Simulation summary

Crystal & Symmetry & System & Theory & Remark & Result \\
\hline
monoclinic Hf(CN₂)₂ (hafnium carbodiimide) & C2/m, No. 12 & - & r2SCAN, of the electrons alone, at long wavelengths & - & index of refraction (n) 2.127; n_max − n_min 0.995 \\
cubic Ba₃SiS & Pm3̄m, No. 221 & - & HSE06 with spin-orbit coupling & - & HSE06+SOC band gap 0.00 eV; HSE06 topological band gap 0.00 eV \\
SrHgAs2O7 & P-1 & - & r²SCAN & without LO-TO splitting & ω_max(Γ) 898 cm⁻¹ \\
RbInO2 & I-42d & - & r²SCAN & - & modulus of rigidity (G) 15.4 GPa; Young modulus 41.7 GPa \\
orthorhombic CuRbO₂ & Cmcm, No. 63 & - & HSE06 & - & calculated band-gap energy 3.02 eV \\
orthorhombic NbTiInN₄ & Ima2, No. 46 & - & r²SCAN & - & static dielectric constant κ 155.7 \\
Na4ZnPBr3 & P63/mmc & gap: HSE06, wavelength: 589, thickness: 500 & r2SCAN with independent particles and HSE06's gap, at long wavelengths & - & independent-particle refractive index in the long-wavelength limit 2.04; independent-particle birefringence Δn in the long-wavelength limit 0.269 \\
cubic HgPbRb₂Br₆ & Fm3̄m, No. 225 & - & an optimally tuned hybrid (PBE-based) & - & tuned fraction of short-range exact exchange 45.4 %; Wannier spread Ω of the orbital used for tuning 1.86 Å² \\
orthorhombic PaO₂Br & Cmcm, No. 63 & - & HSE06 & - & calculated band-gap energy 3.89 eV \\
rhombohedral WHfLi₂O₆ & R3, No. 146 & - & r2SCAN, of the electrons alone, at long wavelengths & - & index of refraction (n) 2.173; n_max − n_min 0.028 \\
hexagonal ZrCsI₃ & P6₃/mmc, No. 194 & - & r2SCAN+rVV10 & - & heat of formation -1.27 eV per atom \\
Cs2Pb2O3 & R3m & - & r2SCAN+rVV10 & - & volume 28.0 Å^3/atom \\
Mg2Sb & P-3m1 & - & r2SCAN+rVV10 & - & heat of formation -0.28 eV per atom \\
tetragonal Cd₂SbI & P4̄m2, No. 115 & - & r2SCAN+rVV10 & - & volume 36.9 Å^3/atom \\
monoclinic GaPt₂Ca₂ & C2/c, No. 15 & - & r²SCAN & - & magnetic moment per atom 0.00 Bohr magnetons per atom \\
orthorhombic PdRb₂P₂ & Cmcm, No. 63 & - & DD-r2SCANH with spin-orbit coupling & - & DD-r²SCANH direct–fundamental gap difference Eg,dir − Eg 0.18 eV \\